DFT results

According to r²SCAN molecular dynamics, the recoil ejection of Cl from the surface of (-111) surface of monoclinic HfO$_2$, originally clean, then dosed with 0.8 HCl per nm² (6.194 eV Cl recoil perpendicular to and away from the surface, outermost site, 3 Cl–Hf surface bonds, cell area 1.31 nm², 0 K, one run) has a height of the Cl atom above its initial position at 8.8 fs of 0.50 Å, a height of the Cl atom above its initial position at 19.3 fs of 1.06 Å, a height of the Cl atom above its initial position at 29.8 fs of 1.57 Å, a height of the Cl atom above its initial position at 40.3 fs of 2.03 Å and a height of the Cl atom above its initial position at 52.3 fs of 2.53 Å.
At the r²SCAN molecular dynamics level, the recoil ejection of Cl from the surface of Cl-modified Mo(100) (1.3 Cl nm⁻² added to the bare surface) (4.892 eV Cl recoil perpendicular to and away from the surface, outermost site, 2 Cl–Mo surface bonds, cell area 0.79 nm², 0 K, one run) (remark: the fragment may still share charge with the slab where its flight was stopped) shows a height of the Cl atom above its initial position at 10.19 fs of 0.51 Å, a height of the Cl atom above its initial position at 22.19 fs of 1.04 Å, a height of the Cl atom above its initial position at 36.3 fs of 1.58 Å, a height of the Cl atom above its initial position at 50.09 fs of 2.02 Å and a height of the Cl atom above its initial position at 69.33 fs of 2.55 Å.